First-principles data

r2SCAN+rVV10 with HSE06 band edges predicts that the Au(001)/BeO(101̄0) interface has an electron Schottky barrier of 5.60 eV.

r2SCAN+rVV10 gives the Pt(001)/WO₃(001) interface (remark: this method failed a lab check: a work of adhesion's change between two substrates) a work of interfacial separation per unit area of 0.730 J/m^2, a work of adhesion (capped at twice the metal surface energy) of 0.728 J/m^2 and a contact angle of 135 deg.

r²SCAN gives Hf₃GaC₂ (P6₃/mmc, no. 194) a lattice mismatch strain on AlN(0001) (best symmetry-preserving match) of 5.6 %, a minimal coincident interface area (MCIA) with AlN(0001) at 2% tolerance of 109 Å², a misfit strain ε on the AlN(0001) substrate (optimal simple match with symmetry preserved) of 5.6 % and a lattice mismatch strain with the AlN(0001) substrate at the best simple match of 5.6 %.

r2SCAN with HSE06 band edges predicts that Pb₃Mo in contact with amorphous Al₂O₃ (remark: a learned potential made the glass; doubtful) has a hole Schottky barrier of 4.31 eV.

r2SCAN+rVV10 predicts that ZrN(100) deposited on Au(111), fit 3 has an interface separation energy of 2.10 J/m^2, a minimum interfacial distance of 2.83 Å and a contact potential across the interface of -2.97 eV.

r2SCAN+rVV10 gives monolayer MoS2 on Cd(10-10) a change in vacuum level upon adsorption of the 2D material of 0.437 eV.

r2SCAN+rVV10 with HSE06 band edges predicts that Cr₃C₂(001) on top of BaSrTi₂O₆(110) [perovskite (100)] (remark: this method failed a lab check: a barrier's change between two metals on one substrate) has an electron Schottky barrier of 0.290 eV and a hole Schottky barrier of 3.02 eV.

r2SCAN+rVV10 predicts that LaZn₅(0001) deposited on Pt₃Te₄(0001) has an interface separation energy of 1.17 J/m^2, a minimum interfacial distance of 2.67 Å and a contact potential across the interface of -1.03 eV.

r2SCAN+rVV10 with HSE06 band edges gives an InS(101)/hexagonal MoTe₂(0001) heterostructure a valence band offset Ev(InS) − Ev(MoTe₂) of -0.408 eV and a conduction band offset Ec(InS) − Ec(MoTe₂) of 0.271 eV.

r²SCAN gives a Li/CdSe(0001) stack an interfacial energy γ of -3.94 J/m^2.

r2SCAN+rVV10 with HSE06 band edges predicts that Pb(110) on top of Li₂CN₂(101) (remark: this method failed a lab check: a barrier's change between two metals on one substrate) has an electron Schottky barrier of 2.79 eV and a hole Schottky barrier of 2.13 eV.

r2SCAN+rVV10 predicts that RbCl(100) deposited on Ag₂SiS₃(001) has an interface separation energy of 0.347 J/m^2, a minimum interfacial distance of 2.62 Å and an interface dipole of -0.795 eV.

r2SCAN+rVV10 gives the Ru(0001)/Bi₂O₃(010) interface an interfacial distance of 1.45 Å.

r2SCAN+rVV10 predicts that Cmcm ZrSi2(010) on P4/nmm BaZrN2(001) has a minimum interfacial distance of 1.77 Å and an interface dipole of 2.60 eV.

r2SCAN+rVV10 gives Al(110) deposited on Tl₂PtCl₆(110) a minimum interfacial distance of 2.20 Å and an interface dipole of -1.26 eV.

r2SCAN+rVV10 predicts that Fm-3m LuS(100) on P6/mmm FeSn(0001) has an interface separation energy of 2.07 J/m^2, a minimum interfacial distance of 2.62 Å and a contact potential across the interface of -2.41 eV.